Computed values

| formula | symmetry | functional | result |
|---|---|---|---|
| Al4MgZn | Cmc21 | DFT (r2SCAN) | average QTAIM charge of Mg 1.55 e; average QTAIM charge of Zn -0.78 e; average QTAIM charge of Al -0.19 e |
| Al2Th3 | P4/mbm | DFT (r2SCAN) | average QTAIM charge of Th 0.66 e; average QTAIM charge of Al -0.98 e |
| CrO6SrTe | P-31c | DFT (r2SCAN) | average QTAIM charge of Sr 1.72 e; average QTAIM charge of Cr 2.07 e; average QTAIM charge of Te 3.40 e; average QTAIM charge of O -1.20 e |
| Cs3Na2P3Ti | Cmce | r2SCAN+rVV10 | average QTAIM charge of Cs 0.69 e; average QTAIM charge of Na 0.80 e; average QTAIM charge of Ti 1.56 e; average QTAIM charge of P -1.74 e |
| CaLaPtZn | Amm2 | DFT (r2SCAN) | average QTAIM charge of Ca 1.34 e; average QTAIM charge of La 1.37 e; average QTAIM charge of Pt -1.85 e; average QTAIM charge of Zn -0.86 e |
| Au8Si | I4/mmm | DFT (r2SCAN) | average QTAIM charge of Au -0.07 e; average QTAIM charge of Si 0.57 e |
| Ce2Cu2Mg | P4/mbm | DFT (r2SCAN) | average QTAIM charge of Ce 1.15 e; average QTAIM charge of Mg 0.67 e; average QTAIM charge of Cu -1.48 e |
| Ge2HfK2O7 | C2/c | DFT (r2SCAN) | average QTAIM charge of K 0.86 e; average QTAIM charge of Hf 2.79 e; average QTAIM charge of Ge 2.47 e; average QTAIM charge of O -1.35 e |
| Ac2MgHfS6 | P21/c | DFT (r2SCAN) | average QTAIM charge of Mg 1.71 e; average QTAIM charge of Ac 2.13 e; average QTAIM charge of Hf 2.26 e; average QTAIM charge of S -1.37 e |
| Ge3NiY2 | Pmm2 | DFT (r2SCAN) | average QTAIM charge of Y 1.70 e; average QTAIM charge of Ni -0.77 e; average QTAIM charge of Ge -0.88 e |
| AuInPdY | F-43m | DFT (r2SCAN) | average QTAIM charge of Y 1.76 e; average QTAIM charge of Pd -0.91 e; average QTAIM charge of Au -1.18 e; average QTAIM charge of In 0.33 e |
| NaAlSi | P4/nmm | DFT (r2SCAN) | average QTAIM charge of Na 0.82 e; average QTAIM charge of Al 1.77 e; average QTAIM charge of Si -2.59 e |
| CuO9Rh2Sr4 | C2 | r2SCAN+U | average QTAIM charge of Sr 1.62 e; average QTAIM charge of Cu 1.05 e; average QTAIM charge of Rh 1.51 e; average QTAIM charge of O -1.17 e |
| Ag4GeZn8 | Pmm2 | DFT (r2SCAN) | average QTAIM charge of Ag -0.25 e; average QTAIM charge of Zn 0.16 e; average QTAIM charge of Ge -0.27 e |
| Ca2O6TiV | P21/m | r2SCAN+U | average QTAIM charge of Ca 1.60 e; average QTAIM charge of Ti 2.37 e; average QTAIM charge of V 2.23 e; average QTAIM charge of O -1.30 e |
| C18F16 | P-1 | r2SCAN+rVV10 | average QTAIM charge of C 0.59 e; average QTAIM charge of F -0.66 e |
| BaRh2Sn | P63/mmc | DFT (r2SCAN) | average QTAIM charge of Ba 1.27 e; average QTAIM charge of Rh -0.72 e; average QTAIM charge of Sn 0.17 e |
| AgBaISe | R-3m | r2SCAN+rVV10 | average QTAIM charge of Ag 0.28 e; average QTAIM charge of Ba 1.43 e; average QTAIM charge of Se -0.99 e; average QTAIM charge of I -0.72 e |
| Pt2Sc5 | Ibam | DFT (r2SCAN) | average QTAIM charge of Sc 1.41 e; average QTAIM charge of Pt -3.53 e |
| CCuY | C2/m | DFT (r2SCAN) | average QTAIM charge of Y 1.75 e; average QTAIM charge of Cu -0.57 e; average QTAIM charge of C -1.17 e |
| Y4PdGa12 | Im-3m | DFT (r2SCAN) | average QTAIM charge of Y 1.55 e; average QTAIM charge of Pd -0.85 e; average QTAIM charge of Ga -0.45 e |
| Pd6Cu5Bi | Cmmm | DFT (r2SCAN) | average QTAIM charge of Pd -0.29 e; average QTAIM charge of Cu 0.22 e; average QTAIM charge of Bi 0.61 e |
| La2PtZn2 | C2/m | DFT (r2SCAN) | average QTAIM charge of La 1.38 e; average QTAIM charge of Pt -1.60 e; average QTAIM charge of Zn -0.58 e |
| cubic RbClO4 | F-43m | DFT (r2SCAN) | average QTAIM charge of Rb 0.93 e; average QTAIM charge of Cl 3.28 e; average QTAIM charge of O -1.05 e |
| As7Ca2Mn12 | P-6 | DFT (r2SCAN) | average QTAIM charge of Ca 1.38 e; average QTAIM charge of Mn 0.60 e; average QTAIM charge of As -1.42 e |
| GeMg2Pt3 | P63/mmc | DFT (r2SCAN) | average QTAIM charge of Mg 1.63 e; average QTAIM charge of Pt -1.24 e; average QTAIM charge of Ge 0.44 e |
| Co2Ga3Y | P6/mmm | DFT (r2SCAN) | average QTAIM charge of Y 1.64 e; average QTAIM charge of Co -0.45 e; average QTAIM charge of Ga -0.25 e |
| K3Al(PO4)2 | C2/m | DFT (r2SCAN) | average QTAIM charge of K 0.86 e; average QTAIM charge of Al 2.63 e; average QTAIM charge of P 3.87 e; average QTAIM charge of O -1.62 e |
| Sr3(BO3)2 | C2/m | DFT (r2SCAN) | average QTAIM charge of Sr 1.63 e; average QTAIM charge of B 2.39 e; average QTAIM charge of O -1.61 e |
| C11H4O3S2 | P21 | r2SCAN+rVV10 | average QTAIM charge of C 0.20 e; average QTAIM charge of H 0.12 e; average QTAIM charge of O -1.19 e; average QTAIM charge of S 0.47 e |
| HgIInTe | P3m1 | r2SCAN+rVV10 | average QTAIM charge of Hg 0.10 e; average QTAIM charge of In 0.77 e; average QTAIM charge of Te -0.53 e; average QTAIM charge of I -0.33 e |
| CoFe4Ir | C2/m | DFT (r2SCAN) | average QTAIM charge of Fe 0.29 e; average QTAIM charge of Co -0.11 e; average QTAIM charge of Ir -1.06 e |